Computed values

cubic W (No. 229), vacancy-mediated jump of one V solute atom into an adjacent vacant W site, 2.74 Å jump with fractional vector 0.5, 0.5, 0.5; DFT (PBEsol) (remark: not checked against measurements); energy barrier: 1.49 eV
perovskite-phase SrTiO3 with 1 indium substituted for titanium and 1 hydrogen interstitial for every 4 formula units, lowest arrangement found, stress-free, space group P1, pseudocubic axes a ≤ b ≤ c; r2SCAN+rVV10 (remark: this method missed its lab check; the cell is polar, so this may be a frozen ferroelectric's response; omits the quantum motion that keeps real SrTiO3 non-polar); soft-mode frequency along a: 168 cm-1; soft-mode frequency along b: 62 cm-1; soft-mode frequency along c: 192 cm-1; soft-mode share of the ionic permittivity along a: 0.12; soft-mode share of the ionic permittivity along b: 0.75; soft-mode share of the ionic permittivity along c: 0.13